[GGA-PBEsol] GaIn3O8Zn2 [#166]: atomic volume = 12 Å³ per atom
[PET-OMat-S (machine-learned potential)] Sr2IrCoO6 [I4/m]: min. optical phonon freq. at Γ (imag. as negative) = 33.46 cm-1
[GGA-PBEsol] NbO4Sc [#119] (remark: without LO-TO splitting): highest Γ-point phonon frequency = 654 cm-1
[GLLB-SC] C4GeSi3 [#156], -0.75% strain applied along the [0001] axis: average electron effective mass = 0.37 m0